{"formula": "amorphous SiO2 with 4.1 OH per nm²", "case": "reaction O-H* + O-Sn(NMe2)3* → (O)2Sn(NMe2)2* + HNMe2 (later ligand exchange; following O-H* + Sn(NMe2)4 → O-Sn(NMe2)3* + HNMe2; the grafted Sn is bonded to one O of the surface), 1.45 nm² cell", "xc": "r²SCAN+rVV10", "remark": "one patch of a glass that a learned potential made", "net charge of the reacting O atom from Bader analysis of the transition state [e]": -1.54, "net charge of the reacting H atom from Bader analysis of the transition state [e]": 0.55, "net charge of the reacting Sn atom from Bader analysis of the transition state [e]": 2.24, "net charge of the reacting N atom from Bader analysis of the transition state [e]": -1.20}
{"formula": "OH-terminated amorphous HfO2 (6.7 OH nm⁻²)", "case": "reaction O-H* + Hf(NMe2)4 → O-Hf(NMe2)3* + HNMe2 (Hf(NMe2)4 = tetrakis(dimethylamido)hafnium) at a full inhibitor layer of (diethylamino)trimethylsilane (bound by SiMe3(NEt2) + H* → SiC3H9* + C4H11N; 2.5 per nm²), cell footprint 1.19 nm²", "xc": "r²SCAN+rVV10", "remark": "one patch of a glass that a learned potential made", "qB(reacting O, TS) from Bader charge analysis [e]": -1.32, "qB(reacting H, TS) from Bader charge analysis [e]": 0.58, "qB(reacting Hf, TS) from Bader charge analysis [e]": 2.47, "qB(reacting N, TS) from Bader charge analysis [e]": -1.23}